| crystal | symmetry | functional | computed widest DOS gap near the Fermi level E_F [eV] | computed HOMO-LUMO gap [eV] |
|---|---|---|---|---|
| MgHgSe2 | R3m, rhombohedral | B3LYP | 1.300 | 1.300 |